DFT results

With r2SCAN+rVV10, we obtain for an unsupported (-111) nanosheet comprising 6 cationic layers of m-ZrO2 (P21/c) (clean, 1 Hf-for-Zr substitution per surface cell of 44 Å², dopants in the second cation layer) (remark: this method missed its lab check) a segregation energy from the film's middle (negative if favorable) of -0.007 eV per Hf.

Calculations on a free-standing (101) film of 6 cation layers cut from anatase (I41/amd) TiO2 (2×1 cell, bare, doped with 1 Hf for Ti per 39 Å² cell, dopants in the outermost cation layer) with LDA on r2SCAN+rVV10 geometries (remark: the same calculation in r2SCAN+rVV10 missed its lab check) yield a segregation energy from the film's middle (negative if favorable) of -0.082 eV per Hf.